Crystal, Symmetry, Method, Remark, Result
Ni2CoFe, R-3m, LAK, doubtful: it includes the strain energy of another functional's geometry, formation energy 0.07 eV/atom
L12 Co3Ti, Pm-3m, PET-OMat-S (machine-learned potential), without LO-TO splitting, highest zone-center phonon 289 cm-1